Computed values

Task: estimate the DD-PBE0 on HSE06 geometries result for the H-F pair (H_i–F_i) in baddeleyite-type HfO2 (charge -1, spin 1/2, about C1 symmetry, nucleus: Hf with 7 O at 2.04 to 2.25 Å, 3.52 Å from the atom with the most spin) (remark: hardly checked against measurements for such a metal; this charge is never the stable one; the orbital term is left out, and may be large; the isotropic part lacks core polarization).
Answer: ¹⁷⁷Hf Fermi contact hyperfine interaction 12.1 MHz and axial hyperfine constant b of hafnium-177 with A∥ = a + 2b -0.41 MHz